Simulation summary

Within RPBE//r2SCAN+rVV10, the etch step F(g) → F (on its neighbour Si), with the surface's Si-Si parted (the first reaction of F• near the Ge-Si back bond of (*Ge)(*Si)(*SiF)GeF) on Si0.5Ge0.5(100) 2×1 with a single F bonded to each dimer atom (near the site: one Si atom starts bonded to Si at 2.34, Si at 2.37, Si at 2.37, Ge at 2.40 Å, 1.22 nm² cell) (remark: r2SCAN+rVV10 missed its lab check on barriers; a barrierless path may exist; a lower path may exist; another bond may react more easily; one random arrangement of the alloy; semilocal DFT tends to lower or remove radicals' barriers; the etchant has already bound at the start; the saddle covers only part of the step; the saddle may be that of another motion) is found to have a reverse barrier of 0.39 eV. Within HSE06 on r2SCAN geometries, an O atom (bonded to 1 In and 2 Ga at 1.84 to 2.18 Å) in amorphous indium gallium zinc oxide with an atomic ratio of In:Ga:Zn = 2:3:1 (defect-free quenched configuration #7) (remark: such values missed their lab check; a learned potential made the glass) is found to have a C_Q (e²qQ/h) of ¹⁷O of 5.97 MHz. Within r2SCAN, a substitutional Na impurity at the Ga site in gallium arsenide (lowest formation energy configuration for each q) is found to have a lowest of the three principal elastic dipole components, charge -1, Fermi level pinned to the VBM (positive = lattice dilation) of 3.8 eV, an elastic dipole tensor, middle principal component, q = -1, E_F at VBM, positive if the defect expands the lattice of 6.8 eV and a highest principal component of the elastic dipole tensor, P_max (charge state -1, Fermi level at the valence band maximum, positive for expansion of the host) of 6.8 eV. A gain peak (mostly the antisymmetric deformation of CH3 bonded to C) in the infrared difference spectrum (after less before, reacting groups only, field normal to the surface, 20 cm-1 line width) of the step O-H* + Ru(EtCp)(dmpd) → O-Ru(dmpd)* + EtCpH (dmpd = 2,4-dimethylpentadienyl) on (101) surface of α-cristobalite SiO2 with 4.9 Q³ silanols/nm² (1.6 nm² supercell) was studied in r2SCAN+rVV10 (remark: not checked against measurements; the product may have lower forms), where its increase in infrared intensity per cell (equivalent single line of the same height) equals 9.0 km/mol. An O atom (bonded to 3 In and 1 Zn at 2.07 to 2.20 Å) in amorphous ternary oxide containing indium and zinc in a mole ratio of 5 to 1 (defect-free quenched configuration #3) was studied in r2SCAN (remark: such values missed their lab check; a learned potential made the glass), where its C_Q (e²qQ/h) of ¹⁷O equals 2.62 MHz and its EFG tensor asymmetry equals 0.46. A substitutional Si impurity at the Ge site paired with a missing Ge atom in rutile germanium dioxide (charge -3, spin 1/2, about C1 symmetry, nucleus: Ge with 6 O at 1.77 to 1.95 Å, 3.55 Å from the atom with the most spin) was studied in HSE06 (remark: the isotropic part lacks core polarization), where its germanium-73 hyperfine tensor eigenvalue closest to zero equals 0.49 MHz, its principal HFCC A(⁷³Ge), intermediate in magnitude equals 0.66 MHz and its germanium-73 hyperfine interaction along the principal axis of strongest coupling equals 0.68 MHz. a free-standing (111) film of 3 cation layers cut from polar orthorhombic (Pca21) HfO2 (polar axis c, 1×2 cell, with 1 × (O²⁻ added on the positive face and O²⁻ taken off on the negative face) per 90 Å² cell) was studied in r2SCAN+rVV10 (remark: not checked against measurements), where its cation layer 1–2 spacing change vs. bulk (layer 1 at the positive polar face) equals 2.0 % and its cation layer 2–3 spacing change vs. bulk (layer 1 at the positive polar face) equals -0.5 %. an interstitial W in organosilicate glass (SiCOH), CH3/Si = 1/3 (charge state +1, E_F at midgap, averaged over the lowest-energy site of each cell) was studied in HSE06 on r2SCAN geometries (remark: not checked against measurements; the glass is a bond-switching model), where its E_sol (ref. free W atom) equals -1.98 eV. An O atom (bonded to 3 Ga; 3.11 Å from the defect) at interstitial H (charge -1; as a hydroxyl; nearest metals Ga at 2.4 Å, Ga at 2.6 Å, Ga at 2.7 Å, Zn at 3.0 Å and Ga at 3.2 Å) in amorphous Ga-Zn oxide (Ga:Zn = 5:1) was studied in LAK on r2SCAN geometries (remark: such values missed their lab check; a learned potential made the glass; metals trap two of the electrons), where its C_Q (e²qQ/h) of ¹⁷O equals 4.52 MHz. Within DD-PBE0 on HSE06 geometries, Li on Ga's site next to Zn on Ga's site in wurtzite GaN (P63mc) (charge -1, spin 1, about Cs symmetry, nucleus: Zn with 4 N at 2.00 to 2.03 Å, part of the defect, 3.29 Å from the atom with the most spin) (remark: the isotropic part lacks core polarization) is found to have a ⁶⁷Zn Fermi contact parameter a of -12.3 MHz and an axial component (A∥ − A_iso)/2 of the ⁶⁷Zn hyperfine tensor of -1.92 MHz. Within LDA on r2SCAN+rVV10 geometries, a freestanding ZrO2 membrane with (-111) faces and 6 cation layers, derived from the monoclinic P21/c polymorph (unpassivated, 44 Å² cell containing 1 Ca_Zr and 1 oxygen vacancy, dopants in the second cation layer from the surface) (remark: not checked against measurements; includes a move of the O vacancy to the surface) is found to have an energy of solution per Ca ion, rock-salt CaO taken up, monoclinic ZrO2 given off of 0.357 eV per Ca and a ΔE_vac(doped) − ΔE_vac(undoped) with ΔE_vac taken as dopant-side face minus far face of -0.63 eV. Within RPBE ΔSCF on r2SCAN+rVV10 geometries, a C atom (in C2H5; bonded to 2 H and C, and to 3 Cu of the surface) of the adsorbed product of the step ZnEt* → Zn* + Et* (earlier: ZnEt2 dissociates at its bond to Et) on pristine Cu(111) (surface concentration Γ = 1.14 nm⁻²) (remark: its lab check passed, but had no case like this; the product may have lower forms) is found to have an E_B(C 1s) (E_F = 0, calibrated to one experimental line) of 283.78 eV. Within r2SCAN, cadmium-doped germanium (Fd-3m) with a substitutional dopant concentration of 3.4×10²⁰ cm⁻³ (0.781 at.%) (periodic charge-neutral doping, pristine r2SCAN lattice constants, SOC not included, using the L-valley conduction band edge) (remark: the same calculation in HSE06 missed its lab check) is found to have an absorption-edge blueshift for the pristine host with as many holes and a uniform compensating background of 0.634 eV, an optical effective mass for the same hole doping modelled by a uniform neutralising background instead of dopants of 0.288 m_e and an unscreened plasma energy of the undoped host at the same hole concentration with a jellium background of 1.81 eV. Within r2SCAN, the bound I–vacancy pair, with the vacancy on the Si site, in orthorhombic titanium monosilicide (No. 62) (I with 7 Ti and 3 Si neighbors, including Si vacancy formation, chemical potentials from gaseous I2 for I and the pure element for Si) (remark: not checked against measurements) is found to have an E_sol (no ZPE) of 4.44 eV and a ZPE-corrected solution energy of 4.46 eV. the reaction SiH3N(CH3)2* → N(CH3)2* + SiH3* on Co/Si-terminated CoSi(100) precovered with 1.9 (EtCp) per nm² (1.56 nm² surface supercell) was studied in harmonic transition-state theory on r2SCAN+rVV10//rev-vdW-DF2 (remark: the same calculation in rev-vdW-DF2 missed its lab check on clean surfaces' barriers; an adsorbed state may be short-lived; it may split as it lands; the energy of spin polarization is rev-vdW-DF2's; only an estimate, as no saddle converged; the slab's lower magnetic state isn't used; may be too fast, as any rise to the separated fragments isn't counted), where its log10(k_f/s⁻¹) at 200 °C equals 3.3, its log10(k_f/s⁻¹) at 300 °C equals 5.1 and its log10(k_f/s⁻¹) at 400 °C equals 6.3. Within HSE06 on r2SCAN geometries, 4H-SiC (P63mc) with Mn on 6.25% of the Si sites (3.0×10²¹ cm⁻³) (periodic array of neutral dopants, site beside 4 C (quasi-cubic), at the undoped r2SCAN lattice, site symmetry 3m, no spin-orbit coupling) (remark: not checked against measurements; another form is close in energy, and other methods may prefer it) is found to have a calculated average energy of the next-to-lowest majority-spin dopant-induced band in the gap, from the valence band edge of 2.06 eV, a calculated bottom of the second majority-spin impurity band from the bottom of the gap, above the valence-band edge of 1.36 eV, a calculated top edge of the second-lowest spin-majority impurity band in the band gap relative to the valence band maximum of 2.54 eV, a band filling of the second-lowest majority-channel impurity band inside the gap of 11 %, a Mn character of the second-lowest majority-spin impurity band in the band gap of 44 % and a contribution of the neighbors of Mn to the second-lowest majority-spin impurity band in the gap of 31 %.